Simulation summary

Calculations on LuNi (Pnma) with r²SCAN yield a volume of 18 Å³ per atom.
Calculations on C13H14ClN3O3 (P-1) with r²SCAN+rVV10 yield a volume of 10 Å³ per atom.